AlBN2 (#160)
functional: PBE
length of lattice vector a: 2.861 Å
length of lattice vector c: 28.09 Å
ρ: 3.292 g/cm³
⟨dNN⟩: 1.661 Å
min. internuclear distance: 1.524 Å

Si3CGe2 (#156), substitutional Sb on the Si site (site 5 of 6), x_Sb = 5.56%
functional: r2SCAN
length of lattice vector a: 3.666 Å
length of lattice vector c: 18.34 Å
mean dopant–neighbour distance over the 4 closest atoms: 2.644 Å
atomic volume change ΔΩ/Ω0: 1.902 %

CoNiCu (#156)
functional: PBE
length of lattice vector a: 2.501 Å
length of lattice vector c: 6.204 Å

Mo2S3Se (P3m1), Cl substituting for S (site 3 of 3), 1 in 12
functional: PBE+D3(BJ)
length of lattice vector a: 3.182 Å
length of lattice vector c: 12.24 Å
mean dopant–neighbour distance over the 3 closest atoms: 2.517 Å
atomic volume change ΔΩ/Ω0: 0.340 %

InAlNSb (R3m)
functional: LDA
length of lattice vector a: 3.836 Å
length of lattice vector c: 19.63 Å
ρ: 5.527 g/cm³
⟨dNN⟩: 2.140 Å
min. internuclear distance: 1.847 Å

ordered Ba0.5Sr0.5TiO3 (#38)
functional: PBE
length of lattice vector a: 3.960 Å
lattice constant b: 7.925 Å
length of lattice vector c: 8.226 Å

Ca2N (dicalcium nitride) (#166), substitutional C on the N site, x_C = 8.33%
functional: r2SCAN
length of lattice vector a: 3.626 Å
length of lattice vector c: 19.39 Å
mean dopant–neighbour distance over the 6 closest atoms: 2.480 Å
atomic volume change ΔΩ/Ω0: 1.734 %

Nb2SC (#44)
functional: PBE
length of lattice vector a: 3.065 Å
lattice constant b: 3.182 Å
length of lattice vector c: 11.11 Å
ρ: 7.045 g/cm³
⟨dNN⟩: 2.344 Å
min. internuclear distance: 2.279 Å